First-principles data

binary-encounter-Bethe (BEB) theory on G0W0 levels//ωB97X-D3(BJ) predicts that gaseous PH(NHMe)2 (name: bis(methylamino)phosphine) (remark: not checked against measurements) has an electron energy at the ionization cross section maximum of 71 eV. r2SCAN+rVV10 gives Ge(111), each top Ge atom capped by one H, after adsorption of 3.2 HCl nm⁻² (surface area of 1.25 nm² per cell) (remark: a rebuilt layer, which a real surface needn't reach; this method missed its lab check on level shifts) a modification-induced vacuum level shift, measured against the potential deep inside the slab of 0.53 eV.